| Compound | System | Method | Remark | μ_Zn (Hirshfeld) [μ_B] | Total magnetisation [μ_B] |
|---|---|---|---|---|---|
| single Zn atom on free-standing ML 1T-HfS2 with a top-bottom S vacancy pair at the shortest possible separation | where it lands | r²SCAN+rVV10 | the spin state depends on the k-mesh | 0.13 | 0 |